DFT results

compound & system & theory & local magnetic moment on the solute atom [μ_B] & defect-induced magnetic moment change ΔM [μ_B] \\
\hline
face-centered cubic Co & substitutional Pd impurity & RPBE & 0.3 & -1.5 \\